r²SCAN run on oxygen-vacancy–nitrogen complex near the amorphous HfO₂/amorphous SiO₂ interface (model no. 2), within non-crystalline HfO₂, 1.0 Å from interface no. 1 (remark: one site in one model; a metastable level in HSE06; the same calculation in HSE06 missed its lab check) finished: (+2/+1) charge transition level above the VBM of amorphous HfO₂ = 1.66 eV, (+1/0) charge transition level above the VBM of amorphous HfO₂ = 0.52 eV